compound  symmetry  case  theory  remark  result
Pd3PtP  C2/m, #12  iridium-on-platinum substitution, substituted fraction x = 1/6  hybrid DFT (HSE06)  -  substitution energy 0.8 eV
Zr2HfAl4C6  R-3m, #166  neutral aluminum antisite on the hafnium site, pure-element reservoirs, 52-atom supercell  DFT (r2SCAN)  -  defect formation enthalpy ΔHf 4.2 eV
CrGeO4  I41md, #109  -  MACE-MPA-0 (machine-learned potential)  -  VRH shear modulus G 100.6 GPa; VRH Young's modulus 256.0 GPa; elastic stiffness c11 371.4 GPa; elastic stiffness c12 31.08 GPa; elastic stiffness c13 124.4 GPa; elastic stiffness c33 408.3 GPa
zirconium orthogermanate  I41/a, #88  lanthanum-on-zirconium substitution, substituted fraction x = 1/4  DFT-PBEsol  -  total spin moment ms of the cell 1 μ_B; maximum atom-resolved spin moment 0.121 μ_B
Ga4InTe7  Pmn21, #31  neutral tellurium vacancy (site 3 of 4), 24-atom host supercell  MS1  doubtful: the moment doesn't fit the electron count, so bands are partly filled on this k-mesh  total spin moment ms of the cell 0.984 μ_B; maximum atom-resolved spin moment 0.199 μ_B
SiSn  I213  (110) surface, 10.1 Å film, hydrogen-capped  hybrid DFT (HSE06)  -  theoretical band gap 0.5 eV
K2Mg2AsBi  P4mm, #99  -  DFT (r2SCAN)  -  bulk modulus B0 26 GPa
PdAg2Y3Si2Ge  Amm2, #38  -  DFT-PBEsol  -  ΔHf -0.8 eV per atom
Sr8Ca  I4/mmm  (001) surface, 8.8 Å film  DFT (r2SCAN)  -  density of electronic states g(E) within roughly 0.2 eV on either side of the Fermi level 1.227 states/eV per atom
W2Nb  Fd-3m, #227  -  DFT (r2SCAN)  -  density of electronic states g(E) within roughly 0.4 eV on either side of the Fermi level 0.935 states/eV per atom
V3Ba2O9  P21, #4  tungsten-on-vanadium substitution (site 2 of 3), substituted fraction x = 1/6  r²SCAN+D3(BJ)-ATM  -  total spin moment ms of the cell 3 μ_B; maximum atom-resolved spin moment 1.227 μ_B
ordered Mg0.5Zn1.5Rh  P21/m, #11  -  SevenNet-0 (machine-learned potential)  -  ΔHf -0.4 eV per atom